First-principles data

| formula | symmetry | theory | result |
|---|---|---|---|
| hcp Ag | P63/mmc | GGA-PBEsol | average DOS within approximately ±0.4 eV of the Fermi level 0.294 states/eV per atom; maximum phonon frequency at Γ (simulation cell) 177.2 cm-1 |
| La6O2Sn3 | I4/mmm | WC | average DOS within approximately ±0.4 eV of the Fermi level 0.579 states/eV per atom |